First-principles data

formula & space group & case & functional & remark & result \\
\hline
monoclinic HfO2 & P21/c & N on O's site next to interstitial Li, charge 0, on the O site with 4 Hf at 2.14 to 2.25 Å, atom: N with 1 Li at 2.09 Å, 4 Hf at 2.14 to 2.22 Å and 3 O at 2.61 to 2.68 Å, part of the defect & PBEsol ΔSCF on r2SCAN geometries & such values missed their lab check & N 1s XPS chemical shift vs. N on the O site (q = -1) 0.36 eV \\
hydroxyl-covered wurtzite-type ZnO(0001) bearing 5.6 bridge-bonded OH groups per square nanometer & - & N atom (in C3H10NOSn; bonded to 2 C and Sn, and to Zn of the surface) of the adsorbed product of the step O-SnMe(NMe2)2* + H2O → O-SnMe(NMe2)(OH)* + HNMe2 (earlier: SnMe(NMe2)3 binds at O-H and loses NMe2 as HNMe2), coverage 0.92 per nm² & PBEsol ΔSCF on r2SCAN+rVV10 geometries & not checked against measurements; the slab has an unscreened polarization field; the product may have lower forms & core-level N 1s binding-energy shift (relative to N bonded to 2 C and Sn in gaseous SnMe(NMe2)3) -1.46 eV \\
pristine copper (100) substrate & - & N atom (in H8NSi3; bonded to 3 Si, and to Cu of the surface) of reacted trisilylamine (split into H8NSi3 (on Cu) and H (on Cu)), coverage 0.99 per nm² & r2SCAN ΔSCF on r2SCAN+rVV10 geometries & not checked against measurements; other products may be lower & work-function-corrected N 1s binding energy shift vs. N with 3 bonded Si neighbours in SiH$_{3}$(NSi$_{2}$H$_{6}$) vapour (Φ of the adsorbate-free surface added) -1.40 eV; N 1s binding-energy shift excluding final-state relaxation, with the pre-adsorption surface work function added (reference: N bonded to 3 Si in gas-phase SiH$_{3}$(NSi$_{2}$H$_{6}$)) 1.32 eV; final-state (FS) term of the N 1s CLS (ref. N bound to 3 Si in SiH$_{3}$(NSi$_{2}$H$_{6}$) gas, adsorbate-free surface WF added) -2.72 eV \\
Si$_{3}$N$_{4}$/GaN (polar faces) & - & N atom (bonded to 2 H at 1.01 Å and 1 Si at 1.70 Å; bonded to the added H; 1.6 Å into the amorphous Si3N4 from the interface at the N face (000-1) of GaN) at interstitial H (charge +1; 1.9 Å into the amorphous Si3N4 from the interface at the N face (000-1) of GaN) in a stack & r2SCAN ΔSCF on HSE06 geometries & atoms' shifts narrowly missed their lab check; one small model of the interface; includes this model's interface dipole & N 1s binding energy shift referenced to the average in the interior of defect-free GaN 1.19 eV \\